HSE predicts that In₂Al₄As₅Sb in P3m1 has a calculated VBM–CBM gap of 1.13 eV. GGA-PBEsol predicts that Pt7Cu in Fm-3m (+3% biaxial strain in the (001) plane, other dimensions held) has a calculated VBM–CBM gap of 0.00 eV. DD-r2SCANH predicts that NaScS2 in R-3m (+3% uniaxial strain along [11-20]) has a calculated VBM–CBM gap of 3.06 eV. HSE gives CuAgCdSiSe2Te2 in C2 (on the lattice of CuAgZnSiSe2Te2) a calculated VBM–CBM gap of 1.15 eV.